Computed values

According to r²SCAN, CaWO4 in P2/c has a centroid of the Ca-projected phonon DOS of 217 cm^-1, a centroid of the W-projected phonon DOS of 192 cm^-1 and a centroid of the O-projected phonon DOS of 464 cm^-1.